{"compound": "(101) surface of α-cristobalite SiO2 with 4.9 Q³ silanols/nm²", "system": "band of the umbrella of CH3 bonded to Si (3 modes per cell) at the reacting site before the step O-SiMe3* + SiH2Cl2 → O-SiH2Cl* + SiMe3Cl (earlier: SiMe3(NMe2) binds at O-H and loses NMe2 as HNMe2), 1.6 nm² cell", "method": "r2SCAN+rVV10", "remark": "such values missed their lab check in r2SCAN+rVV10", "harmonic freq. (intensity-weighted avg.) [cm-1]": 1272, "harmonic frequency with H replaced by D [cm-1]": 1013}
{"compound": "clean (110) surface of molybdenum", "system": "gain peak (mostly the C-H stretch of CH3 bonded to In and Mo) in the infrared difference spectrum (after less before, reacting groups only, field normal to the surface, 20 cm-1 line width) of the step InMe3 → InMe2* + Me*, 1.1 nm² cell", "method": "r2SCAN+rVV10", "remark": "such values missed their lab check in r2SCAN+rVV10; the product may have lower forms", "harmonic frequency ω [cm-1]": 2550}
{"compound": "h-BN", "system": "H_i–Be_B complex, at the measured lattice, charge 0, Cs symmetry, local vibrational mode: the only one, mainly a stretch of N-H", "method": "HSE06", "harmonic frequency ω [cm-1]": 3346}
{"compound": "m-HfO2(001), aminated, with bridging NH2 and bridging OH densities of 3.8 and 3.8 per nm² respectively", "system": "band of the rock of CH3 bonded to Si (mixed with the antisymmetric Si-C stretch of CH3 bonded to Si; the 2nd highest in wavenumber of 3 such; 2 modes per cell) at the reacting site after the step N-H* + SiMe3(NMe2) → N-SiMe3* + HNMe2, 1.1 nm² cell", "method": "PBEsol", "remark": "such values missed their lab check in r2SCAN+rVV10; the product may have lower forms", "harmonic freq. (intensity-weighted avg.) [cm-1]": 724}
{"compound": "β-Si3N4(0001) with 6.0 NH2/nm² and 6.0 NH/nm²", "system": "band of the symmetric N-H stretch of weakly hydrogen-bonded NH2 bonded to Si (one mode per cell) at the reacting site after the step N-H* + N-Hf(NH2)3* → (N)2Hf(NH2)2* + NH3 (earlier: HfCl4 binds at N-H and loses Cl as HCl, then NH3 replaces the grafted group's Cl with NH2, releasing HCl (three times)), 1.5 nm² cell", "method": "rev-vdW-DF2", "remark": "such values missed their lab check in r2SCAN+rVV10; the product may have lower forms", "harmonic frequency ω [cm-1]": 3404}
{"compound": "zinc-blende SiGe", "system": "Sb_Si–B_Ge complex, an ordered alloy, charge 0, C3v symmetry, local vibrational mode: the highest of 3, 2-fold degenerate", "method": "RPBE at r2SCAN's lattice", "harmonic vibrational frequency (64-site supercell, single k-point) [cm-1]": 643}
{"compound": "H-covered Si(001)-2×1", "system": "band of the bend of SiH bonded to two Si and Sn (the lower in wavenumber of 2 such; one mode per cell) at the reacting site before the step H* + H* → H2(g) (at neighbouring atoms of two dimers in one row (Si-H and Sn-H)), 2.4 nm² cell", "method": "r2SCAN+rVV10", "harmonic frequency ω [cm-1]": 577, "harmonic frequency with H replaced by D [cm-1]": 428}
{"compound": "hydroxylated α-Al2O3(0001), with 15.3 bridging OH per nm²", "system": "band of the symmetric C-H stretch of CH3 bonded to C (2 modes per cell) at the reacting site after the step Ru(dmbd)(CO)3 → Ru(dmbd)(CO)2* + CO (dmbd = 2,3-dimethylbutadiene), 1.4 nm² cell", "method": "rev-vdW-DF2", "remark": "such values missed their lab check in r2SCAN+rVV10; the product may have lower forms", "harmonic freq. (intensity-weighted avg.) [cm-1]": 2934}
{"compound": "bare buckled-dimer Ge(100)-p(2×2) surface", "system": "band of the Hf-N stretch of N bonded to two C and Hf (mixed with the rock of CH3 bonded to N; symmetric N-C stretch of CH3 bonded to N; one mode per cell) at the reacting site after the step Hf(NMe2)4 → Hf(NMe2)3* + NMe2*, 1.3 nm² cell", "method": "rev-vdW-DF2", "remark": "the product may have lower forms", "harmonic frequency ω [cm-1]": 536}